DFT results

Task: estimate the transition-state theory on optB88-vdW//r2SCAN+rVV10 result for 1-hexyne adsorbed on methylated amorphous SiO$_2$ with 2.8 Si-CH$_3$/nm² and 1.4 OH/nm² (model of SiOCH) (1.45 nm² periodic slab, gas held at 10 Pa) (remark: not checked against measurements; one patch of a glass that a learned potential made; the slab may have a lower form).
Answer: log10 of the equilibrium fractional coverage of the molecular (non-dissociated) precursor state at 250 °C, ignoring its reactions -4.4

Task: estimate the DD-PBE0 on HSE06 geometries result for F on C's site next to a vacancy of C in 4H-SiC [P63mc] (4H polytype, charge 0, spin 1/2, on the quasi-cubic site of C and the quasi-cubic site of C, about C1 symmetry, nucleus: Si with 3 C at 1.88 to 1.96 Å and 1 Si at 2.43 Å, 2.96 Å from the atom with the most spin).
Answer: spin density integrated over the atom's Voronoi cell 0.034 electrons

Task: estimate the scalar-relativistic Hartree-Fock result for an isolated pair of neutral Ru and La atoms (lowest electronic state found, relative to the separate atoms) (remark: not checked against measurements).
Answer: interatomic potential energy U(r) at r = 0.8 Å 672.8 eV, interatomic potential energy U(r) at r = 0.9 Å 425.5 eV, interatomic potential energy U(r) at r = 1 Å 265.7 eV, interatomic potential energy U(r) at r = 1.1 Å 164.0 eV, interatomic potential energy U(r) at r = 1.2 Å 100.7 eV and interatomic potential energy U(r) at r = 1.3 Å 61.48 eV

Task: estimate the harmonic transition-state theory on optB88-vdW//rev-vdW-DF2 result for the reaction Al(CH2CHCH2)Cl2* → AlCl2* + CH2CHCH2* on Al/Co-terminated CoAl(110) (remark: the same calculation in rev-vdW-DF2 missed its lab check on barriers; the saddle has no imaginary mode on a rigid slab).
Answer: log₁₀ of the forward rate constant k$_f$ (s⁻¹) at 200 °C 12.6, log₁₀ of the forward rate constant k$_f$ (s⁻¹) at 300 °C 12.5, log₁₀ of the forward rate constant k$_f$ (s⁻¹) at 400 °C 12.5, log10(k$_{rev}$/s⁻¹) at 300 °C, per site at unit coverages 11.2 and base-10 logarithm of the reactive sticking coefficient at 300 °C 0.0

Task: estimate the LAK on r2SCAN geometries result for the 48 In atoms in amorphous InGaO_x (In/Ga = 2/1) (defect-free quenched configuration #2) (remark: such values missed their lab check, which had only other elements; a learned potential made the glass).
Answer: mean abs(C_Q) of In-115 over all sites 206 MHz, ¹¹⁵In QCC C_Q (mean magnitude over the 3 atoms with an oxygen coordination number of 4) 210 MHz, ¹¹⁵In QCC C_Q (mean magnitude over the 11 atoms with an oxygen coordination number of 5) 228 MHz, ¹¹⁵In QCC C_Q (mean magnitude over the 30 atoms with an oxygen coordination number of 6) 194 MHz and ¹¹⁵In QCC C_Q (mean magnitude over the 4 atoms with an oxygen coordination number of 7) 230 MHz

Task: estimate the r²SCAN result for an O atom (bonded to 1 In, 1 Ga and 1 Zn; 1.95 Å from the defect) at interstitial H (charge -1; as a hydroxyl; nearest metals In at 2.4 Å, In at 2.5 Å, Zn at 2.6 Å, Zn at 2.8 Å and Ga at 3.1 Å) in a-InGaZnO$_4$ at a low density of 5.24 g/cm³ (remark: such values missed their lab check; a learned potential made the glass; metals trap two of the electrons, and in HSE06 such forms are almost never as stable as charge +1; includes a lasting rearrangement of the glass).
Answer: ¹⁷O quadrupole coupling constant (C_Q) 4.76 MHz and electric field gradient asymmetry parameter 0.59

Task: estimate the HSE06 result for N-doped Pca2₁ HfO$_2$ with N substituting on 9.38% of the anion sublattice and compensating O vacancies on 4.69% of O sites (relaxed lattice, Hf$_{32}$O$_{55}$N$_6$ simulation cell) (remark: not checked against measurements; the polar phase is strongly distorted).
Answer: theoretical E$_{gap}$ (counting any defect levels) 4.84 eV

Q: What does scalar-relativistic LDA give for a neutral Mn atom interacting with a neutral Ir atom in vacuum (lowest-energy electronic solution found, vs. two non-interacting atoms) (remark: not checked against measurements)?
A: The interatomic potential energy U(r) at r = 0.7 Å is 704.2 eV, the interatomic potential energy U(r) at r = 0.8 Å is 394.3 eV and the interatomic potential energy U(r) at r = 0.9 Å is 227.1 eV.

Task: estimate the RPBE//rev-vdW-DF2 result for SiH$_2$OC(CH$_3$)(CHC(CH$_3$)(O))* → SiHOC(CH$_3$)(CHC(CH$_3$)(O))* + H* on Mo(110).
Answer: activation energy (E$_a$) relative to the adsorbed reactant state 0.17 eV

Task: estimate the r2SCAN+rVV10//rev-vdW-DF2 result for PH* dissociation to H* and P* on the Rh(111) surface (remark: the same calculation in rev-vdW-DF2 missed its lab check; the saddle is mainly another motion than the bond's breaking; the slab's lower magnetic state isn't used).
Answer: activation energy (E$_a$) relative to the adsorbed reactant state 0.37 eV

Q: What does a collision-limit estimate on PBE0-D3(BJ) with Lindemann falloff give for the gas-phase reaction CH3CH(CH3)NCHCHNC(CH2)CH3 → CH3C(CH2)NCHCHNC(CH3)CH3 + H (remark: not checked against measurements)?
A: The upper bound on the rate constant as log10(k/s⁻¹), 300 °C, 100 Pa N$_2$ is -10.1.

Task: estimate the r2SCAN+rVV10 result for F2 adsorbed on Si(100)-(2×1), with one OH and one H on each dimer, and every OH on the same side of the row (coverage 0.85 per nm², reacted: split into 2 × F (on Si), 1 F-F bond opened).
Answer: length of the shortest adsorbate-to-surface F-Si bond 1.60 Å

Task: estimate the transition-state theory on r2SCAN+rVV10 result for (cyclopentadienyl)tris(dimethylamido)hafnium adsorbed on a full inhibitor layer of pivalic acid (bound by tBuCOOH → C5H9O2* + ½ H2; 3.8 per nm²), less one molecule per cell, on clean Ru(0001) (1.57 nm² periodic slab, gas held at 10 Pa) (remark: not checked against measurements; with estimated vibrations).
Answer: log10 of the equilibrium fractional coverage of the molecular (non-dissociated) precursor state at 250 °C, ignoring its reactions -8.9

Q: What does r²SCAN give for missing O atom with Cl added, near the boundary of amorphous SiO$_2$ on amorphous InGaZnO$_4$ (1.6 angstroms inside the SiO$_2$ (amorphous) from interface 1) (remark: one site in one model; shallow levels aren't counted; includes a wider rearrangement of the stack)?
A: The stable charge state across the a-InGaZnO$_4$ band gap is 1 e.

Task: estimate the HSE06 on r2SCAN geometries result for an O atom (bonded to 2 In and 2 Ga; 3.83 Å from the defect) at interstitial H (charge +1; as a hydroxyl; nearest metals Ga at 2.3 Å, Ga at 2.4 Å, Ga at 2.5 Å, In at 3.1 Å and In at 3.2 Å) in amorphous InGaO_x (In/Ga = 1/5) (remark: such values missed their lab check; a learned potential made the glass).
Answer: ¹⁷O quadrupole coupling constant (C_Q) -2.84 MHz

Task: estimate the r2SCAN+rVV10 result for polar o-Hf$_{0.5}$Zr$_{0.5}$O$_2$ with 12.5% of the cations replaced by Al and 3.12% of the O sites left vacant as compensation (0 GPa, one Hf$_{14}$Zr$_{14}$Al$_4$O$_{62}$ quasirandom supercell, spatially uniform +P to −P switching, tetragonal pathway) (remark: not checked against measurements; the polar phase is strongly distorted; a more distorted form of the stress-free polar phase is lower; the tetragonal structure is distorted; the reversed state isn't stable).
Answer: barrier for reaching the tetragonal structure 1.8 meV per formula unit

Q: What does r²SCAN give for an O atom (bonded to 2 In, 1 Ga and 1 Zn at 1.89 to 2.28 Å) in a-InGaZnO (In:Ga:Zn = 4:1:1) (defect-free quenched configuration #4) (remark: such values missed their lab check; a learned potential made the glass)?
A: The ¹⁷O quadrupole coupling constant (C_Q) is 3.43 MHz and the electric field gradient asymmetry parameter is 0.10.

Q: What does r2SCAN+rVV10 give for MoOF4 adsorbed on a full inhibitor layer of acetic acid (bound by AcOH → C2H3O2* + ½ H2; 7.4 per nm²), less one molecule per cell, on bare W(110) (1.48 nm² cell) (remark: not checked against measurements; the inhibitors move aside, over an unknown barrier)?
A: The ΔE$_{ads}$ for the molecularly adsorbed state (negative = stable) is -2.13 eV.

Task: estimate the r²SCAN result for an O atom (bonded to 1 In and 2 Zn; to 1 In and 3 Zn without the defect; 3.35 Å from the defect) at an O vacancy (charge +2; the missing O was bonded to 1 Ga and 3 Zn; nearest metals Zn at 2.1 Å, Ga at 2.3 Å, Zn at 2.5 Å, Zn at 2.6 Å and Zn at 3.1 Å) in amorphous In-Ga-Zn oxide (In:Ga:Zn = 1:3:6) (remark: such values missed their lab check; a learned potential made the glass; includes a lasting rearrangement of the glass).
Answer: ¹⁷O quadrupole coupling constant (C_Q) 4.12 MHz and electric field gradient asymmetry parameter 0.67

Task: estimate the r²SCAN result for a Zn atom (neighbours O at 1.97, 2.02, 2.03 and 2.05 Å; H at 1.71 Å; nearest metal Zn at 2.79 Å; 1.71 Å from the defect) at interstitial H (charge 0; as H on metal; nearest metals Zn at 1.7 Å, Zn at 2.1 Å, Zn at 2.5 Å, Zn at 2.8 Å and Zn at 3.1 Å) in amorphous InZnO_x (In/Zn = 1/3) (remark: a learned potential made the glass; the structure isn't a minimum in HSE06; the isotropic part lacks core polarization; this form is never the stable one in HSE06).
Answer: Fermi contact term a$_{iso}$ for ⁶⁷Zn -44.1 MHz, zinc-67 principal hyperfine parameter A of smallest magnitude -22.6 MHz, intermediate-magnitude principal component of the zinc-67 hyperfine interaction -45.5 MHz and ⁶⁷Zn hyperfine principal value (largest in magnitude) -64.1 MHz

Task: estimate the LAK on r2SCAN geometries result for an O atom (bonded to 2 In and 1 Ga; 2.44 Å from the defect) at an O vacancy (charge 0; the missing O was bonded to 2 In and 1 Ga; nearest metals In at 1.8 Å, In at 2.3 Å, Ga at 2.6 Å, Ga at 3.0 Å and Ga at 3.3 Å) in amorphous In-Ga-Zn oxide (In:Ga:Zn = 3:2:1) (remark: such values missed their lab check; a learned potential made the glass; it may ionize in a larger cell).
Answer: ¹⁷O quadrupole coupling constant (C_Q) 4.80 MHz

Q: What does RPBE give for Re-Al divacancy in Re2Al [I4/mmm] (remark: not checked against measurements)?
A: The E$_{bind}$ (isolated defects minus complex) for Al vacancy and Re vacancy is 0.08 eV.

Q: What does scalar-relativistic ωB97M-V give for a neutral C atom interacting with a neutral Sr atom in vacuum (lowest-energy electronic solution found, vs. two non-interacting atoms) (remark: not checked against measurements)?
A: The interatomic potential energy U(r) at r = 0.4 Å is 954.6 eV, the interatomic potential energy U(r) at r = 0.45 Å is 692.0 eV, the interatomic potential energy U(r) at r = 0.5 Å is 514.6 eV, the interatomic potential energy U(r) at r = 0.6 Å is 302.6 eV, the interatomic potential energy U(r) at r = 0.7 Å is 185.5 eV and the interatomic potential energy U(r) at r = 0.8 Å is 113.4 eV.

Q: What does HSE06-D3(BJ)//r2SCAN+rVV10 give for the reaction N-H* + AlEt3 → N-AlEt2* + C2H6 (AlEt3 = triethylaluminium) on amorphous Si3N4 with 4.3 NH2 and 4.3 NH per nm² (1.16 nm² cell) (remark: r2SCAN+rVV10 missed its lab check on barriers; its edge-sharing tetrahedra may be unusually reactive; one patch of a glass that a learned potential made; the slab has a lower form)?
A: The activation barrier from the adsorbed state is 1.05 eV and the ΔE$_{TS}$ (vs. separated reactants) is -0.91 eV.